{"compound": "Ru5Co7", "space_group": "P3m1", "system": "Ni dopant on a Ru site (Ni_Ru) (site 4 of 5), dopant: Ni, 20%", "method": "GGA-PBEsol", "lattice parameter a [Å]": 2.577, "c-axis length [Å]": 24.01, "⟨d⟩ from the doped site to its 12 NNs [Å]": 2.539, "atomic volume change ΔΩ/Ω_0 [%]": -2.135}
{"compound": "LaRhNiSnAs", "space_group": "P4/nmm", "method": "r²SCAN", "lattice parameter a [Å]": 4.323, "c-axis length [Å]": 10.35, "ρ_calc [g/cm3]": 8.488, "mean nearest-neighbor separation [Å]": 2.636, "smallest interatomic separation [Å]": 2.450}
{"compound": "Sr2NiWO6", "space_group": "I4/m", "system": "Zn dopant on a Ni site (Zn_Ni), 1-in-4 replacement", "method": "r²SCAN", "lattice parameter a [Å]": 5.563, "c-axis length [Å]": 7.981, "⟨d⟩ from the doped site to its 6 NNs [Å]": 2.072, "atomic volume change ΔΩ/Ω_0 [%]": 0.603}
{"compound": "wurtz-stannite Ag2CdGeS4", "system": "Bi dopant on a Cd site (Bi_Cd), 1-in-4 replacement", "method": "HSE06", "lattice parameter a [Å]": 7.974, "lattice parameter b [Å]": 7.069, "c-axis length [Å]": 6.726, "⟨d⟩ from the doped site to its 4 NNs [Å]": 2.824, "atomic volume change ΔΩ/Ω_0 [%]": 1.797}
{"compound": "GdCu2Si2", "space_group": "I4/mmm", "method": "GGA-PBEsol", "lattice parameter a [Å]": 3.958, "c-axis length [Å]": 9.866, "ρ_calc [g/cm3]": 7.317, "mean nearest-neighbor separation [Å]": 2.492, "smallest interatomic separation [Å]": 2.349, "experiment": "a = 3.999, c = 9.954 Å (ThCr2Si2 type, powder, 300 K, X-ray diffraction)"}
{"compound": "Ti3IrCo2", "space_group": "P4/mmm", "system": "Pd dopant on a Co site (Pd_Co), 1-in-8 replacement", "method": "GGA-PBEsol", "remark": "doubtful", "lattice parameter a [Å]": 2.924, "c-axis length [Å]": 9.517, "⟨d⟩ from the doped site to its 8 NNs [Å]": 2.637, "atomic volume change ΔΩ/Ω_0 [%]": 1.561}
{"compound": "n = 2 Ruddlesden–Popper Sr3Ti2O7", "system": "Zr dopant on a Ti site (Zr_Ti), 1-in-8 replacement", "method": "r²SCAN", "lattice parameter a [Å]": 3.934, "c-axis length [Å]": 20.42, "⟨d⟩ from the doped site to its 6 NNs [Å]": 2.049, "atomic volume change ΔΩ/Ω_0 [%]": 2.010}
{"compound": "Zr3IrNi2Zn3", "space_group": "P-62m", "method": "r²SCAN", "lattice parameter a [Å]": 7.069, "c-axis length [Å]": 3.304}
{"compound": "LuCuAs2", "space_group": "P4/nmm", "system": "Co substituting for Cu, 1 in 8", "method": "r²SCAN", "lattice parameter a [Å]": 3.837, "c-axis length [Å]": 9.713, "⟨d⟩ from the doped site to its 8 NNs [Å]": 2.598, "atomic volume change ΔΩ/Ω_0 [%]": -0.086}
{"compound": "Nb2Al3Pt3", "space_group": "Pmmn", "method": "r²SCAN", "lattice parameter a [Å]": 3.930, "lattice parameter b [Å]": 8.139, "c-axis length [Å]": 7.847, "ρ_calc [g/cm3]": 11.27, "mean nearest-neighbor separation [Å]": 2.666, "average bond length from Nb to its 12 closest atoms [Å]": 2.814}
{"compound": "W4Se5Te3", "space_group": "P3m1", "system": "P dopant on a Se site (P_Se) (site 3 of 5), dopant: P, 20%", "method": "r²SCAN+D3(BJ)", "lattice parameter a [Å]": 3.384, "c-axis length [Å]": 26.62, "⟨d⟩ from the doped site to its 3 NNs [Å]": 2.393, "atomic volume change ΔΩ/Ω_0 [%]": -1.234}
{"compound": "KTcCl3", "space_group": "Cc", "system": "S substituting for Cl (site 1 of 6), 1 in 24", "method": "r²SCAN", "lattice parameter a [Å]": 8.439, "lattice parameter b [Å]": 14.04, "c-axis length [Å]": 8.707, "⟨d⟩ from the doped site to its 2 NNs [Å]": 2.312, "atomic volume change ΔΩ/Ω_0 [%]": -0.346}
{"compound": "TaCu2Al", "space_group": "P4mm", "method": "r²SCAN", "lattice parameter a [Å]": 2.832, "c-axis length [Å]": 6.905}
{"compound": "HNiOCl", "space_group": "Cm", "method": "GGA-PBEsol", "lattice parameter a [Å]": 5.623, "lattice parameter b [Å]": 3.247, "c-axis length [Å]": 5.823}
{"compound": "PdAuSb2", "system": "(10-10) film, about 15 Å thick", "method": "GGA-PBEsol", "lattice parameter a [Å]": 4.258, "lattice parameter b [Å]": 5.529, "mean nearest-neighbor separation [Å]": 2.724, "thickness d from the bottommost to the topmost atom [Å]": 13.09}
{"compound": "Cs6OTe2", "space_group": "P-3", "system": "Sb dopant on a Te site (Sb_Te), 1-in-6 replacement", "method": "r²SCAN", "lattice parameter a [Å]": 8.285, "c-axis length [Å]": 6.591, "⟨d⟩ from the doped site to its 12 NNs [Å]": 4.111, "atomic volume change ΔΩ/Ω_0 [%]": 0.681}